Simulation summary

We ran optPBE-vdW on SrZn3Al (space group I4mm, no. 107) and found that its heat of formation is -0.3 eV atom⁻¹.